DFT results

Task: estimate the ωB97X-D3(BJ) result for the gas-phase reaction SiCl3(CH2CH2CH3) + Si(OH)(OSiH3)3 → Si(OSiH3)3(OSiCl2(CH2CH2CH3)) + HCl (second reactant: a molecular model of a lone silanol; surface modeled: silica).
Answer: ΔS_r(T = 298 K, P = 1 bar) -68.2 J/(mol K) and ZPE correction to ΔH_rxn -6.9 kJ/mol

Task: estimate the rev-vdW-DF2//r2SCAN+rVV10 result for Mo(100) slab, initially bare, with N surface coverage of 15.2 atoms per square nanometre (lateral cell area of 0.79 nm²) (remark: a rebuilt layer, which a real surface needn't reach; r2SCAN+rVV10 missed its lab check on level shifts; r2SCAN+rVV10's magnetism here may be an artefact).
Answer: electron work function 4.30 eV and modification-induced work function change, ΔΦ -0.06 eV

Task: estimate the ωB97M-V/SMD//B3LYP-D4 result for Si–O bond scission by H3PO4(aq) at Si(OH)2-O in the Si(OH)2O(SiH2O) ring model of strained SiO2 (3 additional explicit H₂O, etchant at 1 mol L⁻¹, associative reaction path) (remark: this method missed its lab check).
Answer: gas-phase electronic contribution to the activation free energy at 25 °C 87.1 kJ/mol, implicit solvation term in ΔG‡ (25 °C) -60.3 kJ/mol, zero-point vibrational energy (ZPVE) contribution to the Gibbs energy of activation at 25 °C -3.1 kJ/mol, thermal enthalpy component of the free energy barrier at 25 °C -1.3 kJ/mol and entropy correction (-TΔS) to the Gibbs activation energy at 25 °C 3.2 kJ/mol

Q: What does r²SCAN give for O interstitial in amorphous Ga-Zn-O (Ga:Zn = 5:1) (peroxo species when q = 0, r(O–Ga) = 2.06, 2.07 Å and, for the partner atom, r(O′–Ga) = 1.93, 2.06 Å) (remark: a learned potential made the glass; not checked against measurements, and a related check on crystals missed; a single hole may be bound too weakly; one site in one model)?
A: The (0/-) charge transition level below the CBM is 1.05 eV, the (-/2-) charge transition level below the CBM is 1.76 eV, the (0/-) charge transition level above the VBM is 1.07 eV and the (-/2-) charge transition level above the VBM is 0.36 eV.

Task: estimate the r²SCAN result for Ru_i in amorphous Ni55W45 (inserted into the largest voids, then relaxed, average over sites) (remark: not checked against measurements; a learned potential made the glass).
Answer: incorporation energy with respect to bulk Ru -0.02 eV and dissolution energy at the saddle point of the lowest-barrier hop, relative to bulk Ru 2.40 eV

Q: What does r2SCAN + harmonic transition-state theory give for a C dangling bond (backed by three C, a C on a Si site of the top layer) near the interface of SiO2 on the polar faces of 4H-SiC (model 4) (0.9 Å into the 4H-SiC from interface 1, the Si face, (0001), of 4H-SiC against SiO2, total charge 0, reaction: C-H + H2O → C-OH + H2) (remark: one path at one site in one model; the products have a lower arrangement; only H's modes are counted; no tunnelling; not checked against measurements)?
A: The k_H/k_D for the reverse reaction at 125 °C is 1.6 and the k_H/k_D for the reverse reaction at 400 °C is 1.6.

Task: estimate the HSE06 on r2SCAN+rVV10 geometries result for an unsupported w-ZnO(0001) film (P6_3mc, 2 cation layers) (cell: 2×2, cell area: 36 Å², adsorbates per cell: 2 × (F⁻ on positive face + H⁺ on negative face)) (remark: this method missed its lab check; sensitive to the arrangement of H; the k-mesh can miss a band edge).
Answer: ionization energy from the bulk VBM at the positive polar surface 7.66 eV and ionisation potential from the bulk valence band maximum at the negatively polarised face 6.06 eV

Q: What does transition-state theory on optB88-vdW//r2SCAN+rVV10 give for the reaction HfCl4 → HfCl3* + Cl* at a full inhibitor layer of ethanethiol (bound by EtSH → C2H5S* + ½ H2; 6.1 per nm²) on bare Cu(111) (1.48 nm² cell, gas at 10 Pa) (remark: not checked against measurements; a product has no bond to the surface, and might desorb; from a constrained structure, not a true saddle; includes a rearrangement of the surface; the inhibitors move aside, over an unknown barrier; the product can fall back, so it assumes a further step that takes 1 s; with estimated vibrations)?
A: The log10 of the site-normalised net rate (s⁻¹) at 150 °C, parallel reactions not considered is -11.9, the log10 of the site-normalised net rate (s⁻¹) at 250 °C, parallel reactions not considered is -12.0 and the log10 of the site-normalised net rate (s⁻¹) at 350 °C, parallel reactions not considered is -12.0.

Q: What does ωB97M-V give for the gas-phase reaction NbH5 + H2O → NbH4(OH) + H2?
A: The absolute value of the TS imaginary frequency is 1169 cm⁻¹, the d_TS(O-H), breaking bond is 1.164 Å, the d_TS(Nb-H), breaking bond is 1.843 Å, the interatomic distance of the forming hydrogen-hydrogen bond in the transition structure is 1.132 Å and the forming Nb-O bond length in the transition state is 2.121 Å.

Q: What does HSE give for a Zn-on-Ga antisite adjacent to a Zn-on-Ga antisite in monoclinic InGaZnO4 (P2/m) (Ga and Zn ordered in rows, charge 0, spin 1, about C2h symmetry, nucleus: In with 6 O at 2.15 to 2.21 Å, 4.62 Å from the atom with the most spin, mean of 4 alike)?
A: The ¹¹⁵In nuclear quadrupole coupling constant is 156 MHz, the EFG asymmetry parameter η is 0.58 and the site spin magnetisation (Voronoi-cell integration) is 0.000 electrons.

Q: What does LAK + Boltzmann transport with a constant mean free path give for Zr2Zn (I4/mmm) (r2SCAN structure) (remark: the same calculation in r2SCAN missed its lab check; the lattice has imaginary phonons at 295 K in one or more functionals)?
A: The ordinary R_H at 295 K (H ∥ a, low-field limit, negative if electron-like) is -3.63 ×10⁻¹⁰ m³/C, the low-field ordinary Hall coefficient R_H at 295 K for B ∥ c is -2.21 ×10⁻¹⁰ m³/C and the direction-averaged ordinary low-field Hall coefficient R_H at 295 K (negative for electrons) is -3.16 ×10⁻¹⁰ m³/C.

Task: estimate the DD-PBE0 on HSE06 geometries result for C-site F adjacent to a Si vacancy defect in 4H-SiC (4H polytype, charge -2, spin 1/2, on the hexagonal site of Si and the quasi-cubic site of C, about C1 symmetry, nucleus: Si with 4 C at 1.83 to 1.92 Å, 1.83 Å from the atom with the most spin).
Answer: site spin magnetisation (Voronoi-cell integration) 0.011 electrons

Q: What does LDA give for Hf0.5Zr0.5O2 in the polar orthorhombic Pca2_1 structure with W replacing 12.5% of the cations and 6.25% of the cation sites left empty for charge compensation (stress-free, one Zr14Hf12W4O64 SQS, monodomain, 1 = long axis, 3 = polarization direction with fluorite as the nonpolar reference) (remark: not checked against measurements; functionals disagree widely)?
A: The d33,f of a substrate-clamped film along the c axis is -16.81 pm/V.

Task: estimate the transition-state theory on rev-vdW-DF2//r2SCAN+rVV10 result for the ligand transfer O* + SF4 → O-SF3* + F*, which hands F to a top W atom (originally bonded to 5 O) on clean monoclinic WO3(001) surface (lateral cell area of 1.08 nm²) (remark: not checked against measurements; a higher saddle may lie on the way; a lower path may exist).
Answer: lg(r/s⁻¹) per free surface site at 150 °C, starting from the gas at a pressure of 1 Torr -5.7, lg(r/s⁻¹) per free surface site at 250 °C, starting from the gas at a pressure of 1 Torr -4.6, lg(r/s⁻¹) per free surface site at 350 °C, starting from the gas at a pressure of 1 Torr -3.8, log10 of the surface reaction rate constant in s⁻¹ at 150 °C, from the adsorbed state -2.0, log10 of the surface reaction rate constant in s⁻¹ at 250 °C, from the adsorbed state 0.7 and log10 of the surface reaction rate constant in s⁻¹ at 350 °C, from the adsorbed state 2.6

Q: What does optB88-vdW//rev-vdW-DF2 give for an adsorbed layer of iodine atoms on the Si termination of C49-TiSi2(021) (lattice constants a < c < b) (simulation cell of 1.36 nm² in the surface plane) (remark: not checked against measurements)?
A: The mean reaction energy per adsorbate for forming the adlayer from I2(g), at 6.6 nm⁻² is -1.42 eV and the mean reaction energy per adsorbate for forming the adlayer from I2(g), at 7.4 nm⁻² is -1.34 eV.

Task: estimate the r²SCAN result for an O atom (bonded to 3 In; 3.00 Å from the defect) (the higher in coupling of 2 such) at an O vacancy (charge 0; the missing O was bonded to 3 In and 1 Zn; nearest metals Zn at 1.6 Å, In at 2.0 Å, In at 2.2 Å, In at 2.4 Å and In at 3.6 Å) in amorphous multicomponent oxide with In, Ga and Zn cations in a mole ratio of 5:1:3 (remark: such values missed their lab check; a learned potential made the glass; it may ionize in a larger cell).
Answer: electric quadrupole coupling constant C_Q of the O-17 nucleus 4.67 MHz and EFG asymmetry parameter η 0.22

Task: estimate the transition-state theory on r2SCAN+rVV10 result for the reaction Ru(EtCp)2 → C14H17Ru* + H* (by C-H scission, on the surface's metal atoms; Ru(EtCp)2 = bis(ethylcyclopentadienyl)ruthenium) at a full inhibitor layer of trimethoxy(propyl)silane (bound by Si(nPr)(OMe)3 → SiC5H13O2* + CH3O*; 1.7 per nm²), less one molecule per cell, on clean TiN (100) facet (lateral cell area 1.78 nm², under 10 Pa of gas) (remark: not checked against measurements; a higher saddle may lie on the way; assumes that the H is carried off; from a constrained structure, not a true saddle; its electronic state is in doubt; other bonds change too; with estimated vibrations).
Answer: log10 of the site-normalised net rate (s⁻¹) at 150 °C, parallel reactions not considered -1.6, log10 of the site-normalised net rate (s⁻¹) at 250 °C, parallel reactions not considered -1.6 and log10 of the site-normalised net rate (s⁻¹) at 350 °C, parallel reactions not considered -1.5

Q: What does harmonic transition-state theory on rev-vdW-DF2 give for the surface step CH3* + O* → CH2* + OH* on the (111) face of nickel (remark: this method missed its lab check on barriers)?
A: The log10(k_f/s⁻¹) at 200 °C, per site at unit coverages is 0.6, the log10(k_f/s⁻¹) at 300 °C, per site at unit coverages is 2.8, the log10(k_f/s⁻¹) at 400 °C, per site at unit coverages is 4.3 and the log10(k_rev/s⁻¹) at 300 °C, per site at unit coverages is 4.5.

Task: estimate the r²SCAN result for a Ga atom (bonded to 4 O; 3.88 Å from the defect) at interstitial H (charge -1; as a hydroxyl; nearest metals Ga at 2.3 Å, Zn at 2.4 Å, Zn at 2.7 Å, Zn at 2.8 Å and In at 3.0 Å) in amorphous multicomponent oxide with In, Ga and Zn cations in a mole ratio of 1:3:6 (remark: not checked against measurements; a learned potential made the glass; metals trap two of the electrons, and in HSE06 such forms are almost never as stable as charge +1; without the cell's charged background, about 0.2 eV higher per unit of positive charge; with the core hole its sign may differ).
Answer: initial-state Ga 1s core-level shift (CLS) from the mean Ga binding energy in the defect-free film 0.02 eV and initial-state Ga 1s core-level binding energy shift relative to the same atom in the defect-free structure 0.10 eV

Task: estimate the r2SCAN+rVV10//rev-vdW-DF2 result for the reaction CHCHCHC* → CCHCHC* + H* on Ru(0001) (remark: not checked against measurements).
Answer: reaction energy relative to isolated adsorbed species, without coadsorbate interactions -0.27 eV

Task: estimate the B2GP-PLYP-D3(BJ)//ωB97X-D3(BJ) result for the vapor-phase elimination of atomic Cl from SnCl2(CO) to give SnCl(CO) (remark: not checked against measurements).
Answer: bond dissociation energy D_0 3.88 eV

Q: What does r²SCAN give for an O atom (bonded to 1 Ga and 3 Zn; 3.92 Å from the defect) at an O vacancy holding one H (charge +1; as H on metal; the missing O was bonded to 2 Ga and 1 Zn; nearest metals Ga at 1.7 Å, Zn at 2.9 Å, Ga at 3.0 Å, Zn at 3.4 Å and Zn at 3.4 Å) in amorphous gallium zinc oxide with an atomic Ga:Zn ratio of 1:2 (remark: such values missed their lab check; a learned potential made the glass)?
A: The electric quadrupole coupling constant C_Q of the O-17 nucleus is -2.70 MHz and the EFG asymmetry parameter η is 0.72.

Q: What does PBEsol on HSE06 geometries give for a Si vacancy defect adjacent to a H interstitial defect in sinoite (Si2N2O) (charge -2, spin 1/2, about C1 symmetry, nucleus: H with 1 O at 1.01 Å, part of the defect, 2.55 Å from the atom with the most spin)?
A: The A_iso(¹H) is -0.12 MHz, the ¹H anisotropic hyperfine constant b (A∥ = a + 2b) is 2.70 MHz and the site spin magnetisation (Voronoi-cell integration) is 0.003 electrons.

Task: estimate the r2SCAN on r2SCAN+rVV10 geometries result for a Pca2_1 Hf0.5Zr0.5O2 (001) slab in vacuum (4 cation layers) (polar axis along c, alternating Hf and Zr planes, 2 H2O adsorbed on each surface and 1 H⁺ transferred from the positive to the negative surface per 26 Å² cell) (remark: not checked against measurements; rough, as the bare film leaves this phase).
Answer: E_ads(H2O) per cell vs. the bare slab (negative = favourable) -5.746 eV